Calculated properties

1. KLiPbO3 [P2_1/m, No. 11]: DFT (r2SCAN) mean electron effective mass 0.49 m_e
2. C2H10CeCl3O3 [P-1]: r2SCAN+rVV10 other spins edge below the valence band top 2.62 eV, other spins edge above the conduction band bottom 0.85 eV
3. Pd2NbGa [P4/mmm, No. 123]: DFT (r2SCAN) interband ε2 (0.5 eV) 48, interband ε2 (0.75 eV) 29, interband ε2 (1 eV) 26, interband ε2 (1.25 eV) 24, interband ε2 (1.5 eV) 23, interband ε2 (2 eV) 15
4. Zr5TiIr6 [C2/m, No. 12]: DFT (r2SCAN) mean Bader charge (Zr) 1.74 e, mean Bader charge (Ti) 1.58 e, mean Bader charge (Ir) -1.71 e